First-principles data

Within HSE06-D3(BJ)//r2SCAN+rVV10, the reaction O-H* + SiHCl3 → O-SiHCl2* + HCl on amorphous Al2O3 with 7.2 OH/nm² (1.11 nm² supercell) (remark: r2SCAN+rVV10 missed its lab check on barriers; one patch of a glass that a learned potential made; other bonds change too; the slab has a lower form) is found to have an apparent barrier (transition state vs. separated reactants) of -1.03 eV. the gas-phase dissociation SiMe2F(NHSiMe3)⁺ → SiMe2(NHSiMe3)⁺ + F was studied in ωB97M-V//ωB97X-D3(BJ) (remark: not checked against measurements), where its energy of dissociation at 0 K equals 3.70 eV. Within HSE06, wurtzite AlN with Mg on 4.17% of the cation sites and V on 2.08% of the cation sites (stress-free, one quasi-random Al45Mg2VN48 cell) (remark: the same calculation in r2SCAN+rVV10 missed its lab check) is found to have an ion-clamped dielectric constant perpendicular to c of 4.26 and an electronic contribution-only relative permittivity ε_∞,33, 3 ∥ c of 4.47. the product complex of the gas-phase silylation Rh(C2H4)2Cp + SiH4 → Rh(C2H4)2(SiH3) + CpH (calculated as a singlet) was studied in r2SCAN-D4//ωB97X-D3(BJ) (remark: not checked against measurements), where its enthalpy at 298 K with respect to the infinitely separated reactants equals -1.8 kJ/mol. Within LAK on r2SCAN geometries, a Ga atom (neighbours O at 1.91, 1.93, 2.05, 2.07 and 2.13 Å; H at 1.62 Å; nearest metal In at 2.97 Å; 1.62 Å from the defect) at an O vacancy holding one H (charge -1; as H on metal; the missing O was bonded to 3 In and 1 Ga; nearest metals In at 1.6 Å, In at 1.8 Å, In at 2.2 Å, Zn at 3.5 Å and Ga at 3.6 Å) in InGaZnO4 with an amorphous structure (remark: such values missed their lab check; a learned potential made the glass; metals trap two of the electrons, and in HSE06 such forms are almost never as stable as charge +1; the sign means little, as η is near 1) is found to have a NQCC C_Q for Ga-71 of 19.5 MHz and a η_Q of 0.98. Within HSE06, interstitial Al (Al_i) in w-AlN (charge 0, spin 1/2, about Cs symmetry, nucleus: N with 4 Al at 1.87 to 1.89 Å, 1.89 Å from the atom with the most spin) is found to have a l = 1 component of the spin population in the atom's PAW sphere of 0.024 electrons. Interstitial H in C54 TiSi2 (space group Fddd) (in the lowest form on its migration path) was studied in PBEsol (remark: a rival form or path lies close; not checked against measurements), where its lowest eigenvalue of the elastic dipole tensor (positive for lattice expansion) equals 1.0 eV, its median of the three elastic dipole tensor eigenvalues (positive when the crystal tends to expand) equals 2.0 eV and its highest principal component of the elastic dipole tensor, P_max (positive for expansion of the host) equals 3.2 eV. Within rev-vdW-DF2, niobium nitride (Nb5N6) (space group P63/mcm) is found to have a highest phonon wavenumber, LO-TO splitting not included of 662 cm-1, a zero-point vibrational energy (ZPVE) of 0.073 eV atom⁻¹ and a vibrational entropy S_vib(298 K), per mol f.u. of 180.4 J/(mol K). Within ωB97M-V/SMD//B3LYP-D4, the aqueous cleavage of the Si-O bond of Si(OH)2F-OSiH3 (a cluster model of SiO2) by water (3 further explicit waters, in pure water, associative path) (remark: this method missed its lab check) is found to have a ΔG_TS4 relative to the sum of the isolated reactants (Si-O scission, T = 25 °C) of 51.7 kJ/mol and a ΔG(separated reactants → product complex) at 25 °C of 21.7 kJ/mol. The reaction Ru(tmm)(CO)3 → Ru(tmm)(CO)2* + CO (Ru(tmm)(CO)3 = tricarbonyl(trimethylenemethane)ruthenium) at a full inhibitor layer of 1,3-dimethylimidazol-2-ylidene (bound by IMe + H* → C5H9N2*; 0.7 per nm²) on methylated amorphous SiO2 as a model for SiOCH, with 2.8 Si–CH3 nm⁻² and 1.4 OH nm⁻² (1.45 nm² surface unit cell, gas-phase pressure of 10 Pa) was studied in transition-state theory on HSE06-D3(BJ)//r2SCAN+rVV10 (remark: not checked against measurements; one patch of a glass that a learned potential made; the slab may have a lower form; with estimated vibrations), where its E_A (Arrhenius) for volatile product desorption at 250 °C equals 0.19 eV and its log10(k_des/s⁻¹) of the gaseous product at 250 °C equals 12.2. An N atom (in C6H18N3Ti; bonded to 2 C and Ti; one of 3 alike) of the adsorbed product of the step Si-H* + Ti(NMe2)4 → Si-Ti(NMe2)3* + HNMe2 on Si(100)-(2×1), with one H on each dimer atom (coverage 0.85 per nm²) was studied in r2SCAN ΔSCF on r2SCAN+rVV10 geometries (remark: not checked against measurements; the product may have lower forms), where its N 1s core-level shift with respect to N bound to 2 C and Ti in gaseous Ti(NMe2)4 equals 0.13 eV, its initial-state part of the N 1s shift (relative to N bonded to 2 C and Ti in gaseous Ti(NMe2)4) equals 1.43 eV and its final-state (screening) part of the N 1s shift (relative to N bonded to 2 C and Ti in gaseous Ti(NMe2)4) equals -1.30 eV. Within RPA@PBEsol//r2SCAN+rVV10, pyridine adsorbed on β-Si3N4(0001) with 6.0 OH and 6.0 NH per nm² (0.67 intact molecules per nm²) (remark: not checked against measurements; the surface is metastable, as it has a lower form) is found to have a binding energy to the surface (negative if bound) of -0.64 eV. Within HSE06 + transition-state theory with a kT/h prefactor, oxygen vacancy near the a-Al2O3/a-InGaZnO4 interface (1.4 Å into the amorphous Al2O3 from interface 2, total charge 0, reaction: the O vacancy + H2 → 2 H on its cations) (remark: one path at one site in one model; not checked against measurements) is found to have a log10(k_f/s⁻¹) with zero-point energy correction at 125 °C of -3.4, a log10(k_f/s⁻¹) with zero-point energy correction at 400 °C of 3.5, a log10 of the reverse-reaction rate per second with zero-point vibrational energy correction, 125 °C of -12.0 and a log10 of the reverse-reaction rate per second with zero-point vibrational energy correction, 400 °C of -1.6. Within harmonic transition-state theory on rev-vdW-DF2, the reaction Ir(acac)3* → Ir(acac)2* + acac* on Ir(111) precovered with 1.9 acac per nm² (1.61 nm² cell, acac: acetylacetonate) (remark: this method missed its lab check on clean surfaces' barriers; the barrier may be too high, as the path starts above the reactants' lowest state; DFT didn't follow the whole path; may be too fast, as any rise to the separated fragments isn't counted) is found to have a log10(k_f/s⁻¹) at 200 °C of -12.1, a log10(k_f/s⁻¹) at 300 °C of -8.4, a log10(k_f/s⁻¹) at 400 °C of -5.8 and a log10 of the reactive uptake coefficient at 300 °C, excluding site blocking by the layer of -19.8. a bilayer of α-In2Se3-type Ga2S3 (fourfold side down) on α-In2Se3-type Ga2S3 (fourfold side up) in AcBbA AbBcA stacking (sites labeled bottom to top, uppercase for anions and lowercase for cations) was studied in HSE06-D3(BJ) on r2SCAN+rVV10 geometries (remark: not checked against measurements; sensitive to the layer spacing, which this method didn't relax), where its ΔE relative to AcBbA BcCaB stacking equals 97.57 meV per unit cell. Within r2SCAN+rVV10, a Pca2_1 Hf0.5Zr0.5O2 (001) slab in vacuum (6 cation layers) (polar axis c, Hf and Zr in alternate planes, with 2 × (O replaced by NH) on each face per 26 Å² cell, faces named by its polarization as cut) (remark: not checked against measurements; the film left that phase as it relaxed, and what it became depends on the search) is found to have a mean M–(μ_3-O) bond distance on the face with positive bound charge of 2.07 Å and a ⟨q_Bader⟩ of O_3c at the positive polar surface of -1.29 e. Within r2SCAN, an O atom (bonded to 1 In, 1 Ga and 1 Zn; to 2 In and 1 Zn without the defect; 3.89 Å from the defect) at an O vacancy holding one H (charge -1; as H on metal; the missing O was bonded to 1 In, 1 Ga and 1 Zn; nearest metals Zn at 1.9 Å, In at 2.2 Å, Ga at 2.4 Å, Ga at 3.0 Å and Ga at 3.4 Å) in amorphous mixed oxide of indium, gallium and zinc in the atomic proportions 2:1:1 (remark: not checked against measurements; a learned potential made the glass; metals trap two of the electrons, and in HSE06 such forms are almost never as stable as charge +1; includes a lasting rearrangement of the glass; without the cell's charged background, about 0.2 eV higher per unit of positive charge; with the core hole its sign may differ) is found to have an initial-state O 1s core-level binding energy shift relative to the O average in the defect-free film of -0.52 eV and an O 1s binding energy shift in the initial-state approximation, relative to the same atom without the defect of -0.21 eV. The reaction Si-H* + Hf(NMe2)4 → Si-NMe2* + HfH(NMe2)3 (Hf(NMe2)4 = tetrakis(dimethylamido)hafnium) on 4H-SiC(0001), with one H on each top Si atom (0.98 nm² cell) was studied in r2SCAN+rVV10 (remark: on the hexagonally stacked one of this polytype's two terraces), where its newly formed Si-N bond length in the product equals 1.73 Å. Within transition-state theory on HSE06-D3(BJ)//r2SCAN+rVV10, the reaction O-H* + Hf(NMe2)4 → O-Hf(NMe2)3* + HNMe2 (Hf(NMe2)4 = tetrakis(dimethylamido)hafnium) at a full inhibitor layer of acetic acid (bound by AcOH + OH* → C2H3O2* + H2O; 4.1 per nm²), less one molecule per cell, on native oxide of molybdenum, modeled as amorphous MoO3 with 4.1 OH per nm² (1.46 nm² surface unit cell, gas-phase pressure of 10 Pa) (remark: not checked against measurements; a structure isn't fully relaxed; from a constrained structure, not a true saddle; its electronic state is in doubt; one patch of a glass that a learned potential made; the reference layer relaxed to a lower form; the true top may be higher; with estimated vibrations) is found to have a common logarithm of the net per-site reaction rate in s⁻¹ at 150 °C, competition from other reactions ignored of 4.1, a common logarithm of the net per-site reaction rate in s⁻¹ at 250 °C, competition from other reactions ignored of 4.1 and a common logarithm of the net per-site reaction rate in s⁻¹ at 350 °C, competition from other reactions ignored of 4.0. isolated chromium atom on a free-standing hexagonal BN monolayer with a single nitrogen vacancy was studied in rev-vdW-DF2 on r2SCAN+rVV10 geometries (remark: the same calculation in r2SCAN+rVV10 missed its lab check), where its maximum binding energy over all sites, relative to the free atom (positive = bound) equals 2.40 eV, its transition-state energy for penetration relative to the free atom equals 0.19 eV, its most favorable site energy, adatom on the perfect sheet as reference equals -2.16 eV and its transition-state energy of through-layer migration, adatom on the pristine layer as reference equals 0.43 eV. Within RPBE//rev-vdW-DF2, the Si(CH3)2(CHCH2)* fragmentation step giving Si(CH3)(CHCH2)* + CH3* on a θ-CuAl2(001) slab terminated by Al (remark: not checked against measurements) is found to have a ΔE of reaction with adsorbates at infinite separation of -0.12 eV. the gas-phase reaction Pt(CH3)2(CO)2 + HCl → Pt(CH3)Cl(CO)2 + CH4 was studied in ωB97M-V//ωB97X-D3(BJ), where its Eckart tunnelling factor κ at 100 °C for the highest TS equals 2.1, its Eckart tunnelling factor κ at 200 °C for the highest TS equals 1.6, its Eckart tunnelling factor κ at 300 °C for the highest TS equals 1.4 and its Eckart tunnelling factor κ at 400 °C for the highest TS equals 1.2. Within DD-RSH-CAM, I substituting for As (IAs) in zinc-blende AlAs (remark: a further charge may be stable) is found to have a max. stable charge state q of 2 e and a lowest stable charge state q of 0.00 e. the Ru vacancy on the Ru/Si-terminated (211) surface of CsCl-type RuSi (unreconstructed surface) was studied in PBEsol + transition-state theory with r2SCAN vibrations (remark: the same calculation in r2SCAN missed its lab check on pure metals' adatoms; this ideal face wouldn't be stable in equilibrium), where its log10 D_defect (cm²/s) at 300 °C, ∥ [01-1] equals -23.6.